Calculated properties

Crystal  Space group  Case  Method  Remark  Result
gas-phase dissociative electron attachment e⁻ + AlMe3(NHMe2) → AlMe2(NHMe2) + CH3⁻  -  -  r2SCAN-D4//ωB97X-D3(BJ)  not checked against measurements  thermochemical threshold energy at 0 K 3.51 eV
wurtzite AlN  P63mc  Zn on Al's site next to a vacancy of N, in its lowest form at each charge  HSE  not checked against measurements  lowest principal value of the elastic dipole (positive if it expands the crystal) (charge +1, Fermi level at the valence band top) 3.5 eV; middle principal value of the elastic dipole (positive if it expands the crystal) (charge +1, Fermi level at the valence band top) 4.8 eV; highest principal value of the elastic dipole (positive if it expands the crystal) (charge +1, Fermi level at the valence band top) 13.1 eV
hexagonal gallium nitride  -  oxygen interstitial (Oᵢ), spin-polarized, total moment 1 μB at charge state +1 and 0 μB at charge state 0  DD-r2SCAN  the same atoms are lower as another defect; such barriers missed their lab check, and real ones can be far lower  Marcus capture barrier (hole capture at charge 0) 0.02 eV
isolated neutral Cu–Ba diatomic system  -  lowest state found, a positive value means Ba is the positive end of the dipole  scalar-relativistic r2SCAN  -  dipole moment (1.3 Å apart) 6.26 D; dipole moment (1.4 Å apart) 6.49 D; dipole moment (1.5 Å apart) 6.62 D; dipole moment (1.6 Å apart) 6.68 D; dipole moment (1.8 Å apart) 6.78 D; dipole moment (2 Å apart) 6.90 D
dissociation of HfCl₃I⁻ into HfCl₃⁻ and I in the gas phase  -  -  ωB97M-V//ωB97X-D3(BJ)  not checked against measurements  dissociation energy at 0 K 3.59 eV
bare, unpassivated (001) surface of the C54 polymorph of TiSi₂  -  surface Ti atom (bonded to 8 Si, and to O of the adsorbate; level with the adsorbate-free surface's top heavy atom; one of 2 alike) beside intact adsorbed EtCOOH, surface concentration Γ = 0.64 nm⁻²  RPBE ΔSCF on r2SCAN+rVV10 geometries  its lab check passed, but had no case like this; the thin slab distorts; the surface is metastable, as it has a lower form; a bond of the surface opens  core-level Ti 2p3/2 binding-energy shift (relative to the substrate's own line) 0.51 eV
hydroxylated α-cristobalite SiO₂(101) (single silanols, 4.9 OH/nm²)  -  Si atom (in C3H7ClSi; bonded to C and Cl, and to O of the surface) of the adsorbed product of the step O-Si(nPr)Cl2* + H → O-Si(nPr)Cl* + HCl (earlier: Si(nPr)Cl3 binds at O-H and loses Cl as HCl), surface concentration Γ = 0.61 nm⁻²  PBEsol ΔSCF on r2SCAN+rVV10 geometries  its lab check passed, but had no case like this; the product may have lower forms  core-level Si 2p3/2 binding energy (from the vacuum level of the adsorbate-free surface, calibrated to one measured line) 107.58 eV; core-level Si 2p3/2 binding-energy shift (relative to the substrate's own line) -0.82 eV
bare Ru(0001)  -  N atom (in C6H18N3Sn; bonded to 2 C and Sn, and to Ru of the surface; one of 2 alike) of reacted Sn(NMe2)4 (split into C6H18N3Sn (on Ru) and C2H6N (on Ru)), coverage 0.99 per nm²  r2SCAN+rVV10  other products may be lower  shortest bond length N-C 1.46 Å; longest bond length N-C 1.47 Å; bond length N-Sn 2.19 Å; bond length N-Ru (to the surface) 2.24 Å; height above the adsorbate-free surface's top heavy atom 2.3 Å
In(OH)₂(H₂O)–PH₂ + H2O (aqueous In–P cleavage assisted by NH₃, InP cluster model)  -  3 extra explicit H2O, [etchant] = 1 M, hydrolysis pathway  ωB97M-V/C-PCM//B3LYP-D4  this method missed its lab check; the change with temperature is unreliable; the metal has fewer neighbors than in many solids, so may react far more easily than its film; the metal may hold too few waters; ωB97M-V's barriers on metals are below measured ones  log10 of the Eyring rate per bond in s⁻¹ (80 °C, 1 mol/L of etchant) -2.8
amorphous Al2O3 with 7.2 OH per nm²  -  F atom (bonded to Si; accepting an H bond from O; one of 2 alike) of intact adsorbed SiF2, coverage 0.90 per nm²  HSE06 ΔSCF on r2SCAN+rVV10 geometries  not checked against measurements; one small patch, and a learned potential made the glass; the surface is metastable, as it has a lower form; a bond of the surface opens  core-level F 1s binding-energy shift (relative to F bonded to Si in gaseous SiF2) -2.46 eV
monoclinic hafnium oxide  P2₁/c, monoclinic  nitrogen incorporated on the oxygen sublattice (N_O), charge 0, spin 1/2, on the O site with 3 Hf at a mean 2.08 Å, about C1 symmetry, nucleus: O with 3 Hf at 2.04 to 2.14 Å, 2.8 Å from the atom with the most spin  r2SCAN on HSE06 geometries  this charge is never the stable one; in a test radical the isotropic part was over 25% off the all-electron value  isotropic ¹⁷O hyperfine coupling a -10.5 MHz; axial ¹⁷O hyperfine coupling b (A∥ = a + 2b) -5.92 MHz
unsupported (110) nanosheet comprising 8 cationic layers of m-Hf₀.₅Zr₀.₅O₂ (P21/c)  -  strained -1.5% along both in-plane axes, Hf and Zr on alternating atomic planes, nothing adsorbed  r2SCAN+rVV10  not checked against measurements  in-plane stress along the cell's 5.19 Å edge (of the equally strained bulk crystal, positive if tensile) -3.69 GPa; in-plane stress perpendicular to the cell's 5.19 Å edge (of the equally strained bulk crystal, positive if tensile) -6.86 GPa; in-plane shear stress magnitude along the cell's 5.19 Å edge (of the equally strained bulk crystal) 0.29 GPa; surface stress along the cell's 5.19 Å edge (positive if tensile) -3.47 N/m; surface stress perpendicular to the cell's 5.19 Å edge (positive if tensile) 1.28 N/m; magnitude of the shear surface stress along the cell's 5.19 Å edge 0.42 N/m
interstitial C atom at the 48.9° asymmetric Σ51 grain boundary (1 4̄ 0)/(1̄0 2̄ 7) of bcc Mo  -  position 104 in the MLIP stability order of 123 sites (most stable = 1), coverage of 0.81 solute atoms per nm²  r2SCAN + Landauer transport  this method missed its lab check on pure metals' clean boundaries  specific resistance added to the clean boundary's -0.007 fΩ m²; specific resistance 1.01 fΩ m²; mean electron reflection probability (incident from the (1 -4 0) grain) 56.2 %; mean electron reflection probability (incident from the (-10 -2 7) grain) 54.0 %; Landauer conductance per area 0.5446 ×10¹⁵ S/m²
first intermediate in the aqueous cleavage of the Si-Si bond of Si(GeH3)2(OH)-SiH3 (a cluster model of SiGe) by OH⁻  -  3 further explicit waters, etchant at 1 mol/L, associative path; at this point: adduct  ωB97M-V/SMD//B3LYP-D4  -  Si-Si Wiberg bond order (bond to the leaving group) 0.92; intrinsic atomic orbital charge on the central Si 0.89 e; intrinsic atomic orbital charge on the leaving Si 0.29 e
Ni-doped tetragonal (P42/nmc) ZrO₂ with Ni on 3.12% of cation sites and compensating vacancies on 1.56% of O sites  -  cell and ions relaxed to zero stress, single Zr₃₁NiO₆₃ SQS cell  r2SCAN+rVV10  -  volume per cation site 33.41 Å³; net spin moment of the cell (from a start with parallel spins) 2 μB
TiO₂ (rutile)  -  (100) film strained 50% of the way to the lattice of RhO2, space group Pnn2  GGA-PBEsol  not checked against measurements  strain energy relative to the stress-free cell 18.8 meV per formula unit; mean in-plane stress (positive if tensile) 2.9 GPa; strain imposed on the film's plane through the basal lattice constant (positive if tensile) -1.37 %; strain imposed on the film's plane through lattice constant c (positive if tensile) 2.39 %